Simulation summary

According to r²SCAN+rVV10, amorphous 27.9Ta2O5–27.1Al2O3–45HfO2 (mol%) (remark: a learned potential made the glass) has a minimum thermal conductivity at 300 K (Cahill-Pohl model) of 0.93 W/m·K, a high-temperature limit of the Cahill-Pohl minimum thermal conductivity of 1.0 W/m·K, a longitudinal sound velocity of 4.85 km s⁻¹ and a transverse speed of sound of 2.59 km s⁻¹.
At the r²SCAN+rVV10 level, amorphous Ge20Se48Te32 (remark: a learned potential made the glass; its conductivities tend to be high) shows a minimum thermal conductivity at 300 K (Cahill-Pohl model) of 0.23 W/m·K, a high-temperature limit of the Cahill-Pohl minimum thermal conductivity of 0.24 W/m·K, a longitudinal sound velocity of 2.09 km s⁻¹ and a transverse speed of sound of 1.14 km s⁻¹.